First-principles data

Cl4 Mg1 Zn1 in #7 by GGA-PBEsol -> enthalpy of mixing ΔH_mix from the Pna21 end members ZnCl₂ and MgCl₂ 1.099 meV/atom
Cl8 Mg1 Zn3 in #1 by LAK (remark: doubtful: it includes the strain energy of another functional's geometry) -> enthalpy of mixing ΔH_mix from the Pna21 end members ZnCl₂ and MgCl₂ 0.620 meV/atom